Simulation summary

Calculations on the etch step (*Si)(*SiH)2SiH + HCl(g) → (*SiH)2SiHCl + *SiH (HCl breaking the Si-Si back bond) on slab of Si(110) whose top-layer atoms are each capped with one H (lateral cell size: 1.25 nm²) with r2SCAN+rVV10 yield a Si-Cl distance at the transition state (a bond that the reaction forms) of 2.83 Å, a Si-H distance at the transition state (a bond that the reaction forms) of 1.84 Å, a scissile Cl–H bond length in the transition structure of 1.72 Å, a TS bond distance of the Si–Si bond cleaved in the reaction of 2.85 Å and a lower bound on the wavenumber of the unstable (imaginary) mode at the TS of 815 cm⁻¹. Calculations on the etch step (*N)3SiF + HCl(g) → (*N)2SiClF + *NH (HCl breaking the Si-N back bond) on Si3N4 (amorphous, surface F: 4.3 nm⁻², surface NH: 4.3 nm⁻²) (central Si with r(Si–F) = 1.58 Å and r(Si–N) = 1.73, 1.77, 1.80 Å before reaction, scissile bond 1.77 Å, A_cell = 1.16 nm²) with r2SCAN+rVV10 (remark: one patch of a glass that a learned potential made; one site of one small amorphous model; the saddle covers only a later part of the step; the surface is metastable, as it has a lower form) yield a Si-Cl distance at the transition state (a bond that the reaction forms) of 2.59 Å, a N-H distance at the transition state (a bond that the reaction forms) of 1.05 Å, a scissile Cl–H bond length in the transition structure of 2.08 Å and a scissile Si–N bond length in the transition structure of 1.91 Å. With r2SCAN+rVV10, we obtain for the etch step (*O)3SiCl + Cl2(g) → (*O)2SiCl2 + *OCl (Cl2 breaking the Si-O back bond) on α-cristobalite SiO2(101) with 4.9 single silanols per nm² (1.63 nm² cell) a Si-Cl distance at the transition state (a bond that the reaction forms) of 2.73 Å, a O-Cl distance at the transition state (a bond that the reaction forms) of 1.78 Å, a TS bond distance of the Cl–Cl bond cleaved in the reaction of 2.40 Å and a scissile Si–O bond length in the transition structure of 2.96 Å.